Simulation summary

PBEsol+U run on VAlSe3 (R32) finished: net magnetic moment μ = 0.40 μB per atom
r²SCAN+D3(BJ) run on copper gallium bromide (CuGaBr4) (P2/m, monoclinic) finished: cell parameter a = 6.132 angstrom, unit-cell edge length b = 3.739 angstrom, cell length c = 6.454 angstrom, mass per unit volume = 5.081 g/cm3, average distance from each atom to its closest neighbor = 2.545 angstrom, angle between the a and c axes of the conventional cell = 90.67 deg
GLLB-SC run on CuI (copper(I) iodide), sheet, +1.5% uniaxial strain in its plane, at right angles to a shortest lattice vector finished: calculated direct gap Eg,dir = 4.199 eV
PET-OMAD-S (machine-learned potential) run on Zr3S5Se, sheet finished: mean 2D Young's modulus = 66.22 N/m